First-principles data

Crystal, Space group, System, Functional, Remark, Result
CaCo3B2, P6/mmm, "La substituting for Ca, 1 in 6", HSE06, -, "near-Fermi-level density of states (DOS, window half-width ≈ 0.4 eV) 0.168 states/eV per atom"
AlZnSc₂, P4/mmm, -, PBEsol, without LO-TO splitting, top zone-centre optical mode 279 1/cm
FeRb₂F₅, P4/mmm, "neutral F vacancy defect (2-fold site), periodic cell with 32 atoms", r²SCAN, not the ground state, mean radial shift ⟨Δr⟩ of the defect's first neighbours (negative if inward) 0.011 angstrom; maximum host-atom displacement Δr_max 0.239 angstrom
Cu₈Ni₄Sr, I4/mmm, -, PET-OMat-S (machine-learned potential), -, ΔE_f -0.01 eV/atom
ZrTiN, Pmmn, -, r²SCAN, -, a 3.188 angstrom; b lattice parameter 4.108 angstrom; c 6.624 angstrom
Cd₇S₄Se₂Te, R3m, -, HISS+SOC, -, computed largest gap near E_F 0.639 eV; computed E_gap (HOMO-LUMO) 0.639 eV
Au3Ag, Pmm2, "neutral Au-on-Ag antisite, 32-atom cell", PBEsol, -, "near-Fermi-level density of states (DOS, window half-width ≈ 0.4 eV) 0.279 states/eV per atom"
AgMgCl₃, P3̄1m, "substitutional Cu on the Mg site, on 1 of 6 sublattice sites", MACE-MPA-0 (machine-learned potential), -, substitutional energy 4.25 eV
Ti₂MgC, R3̄m, "(112̄0) face, film thickness 6.1 Å", HSE06, doubtful: it includes the strain energy of another functional's geometry, surface energy 2.28 J m⁻²
TaNbP2, Pc, "(010) surface, 4.7 Å film", MACE-MPA-0 (machine-learned potential), -, surface energy 1.87 J m⁻²
L12 Rh₃Ta, -, "(111) face, film thickness 17.8 Å", vdW-DF3-opt1, doubtful: it includes the strain energy of another functional's geometry, surface energy 2.80 J m⁻²
Ga₃InMg₄Ba₂, P4̄m2, "substitutional Zn on the In site, on 1 of 4 sublattice sites", PBEsol, -, "near-Fermi-level density of states (DOS, window half-width ≈ 0.4 eV) 0.661 states/eV per atom"
AlRuZr, P6̄2m, "(101̄0) face, film thickness 14.7 Å", r²SCAN, -, vacuum work function 3.89 eV
Sc₄Sb₃S, Cmmm, -, PBEsol, -, compression modulus 78 GPa
CaFAt, P4/nmm, "sheet, 3 layers", rVV10, -, ionization potential (IP) 5.83 eV
HgPb₂O₂Cl₂, C2/m, "2D slab, 1-layer-thick film", HSE06, -, computed band gap 4.09 eV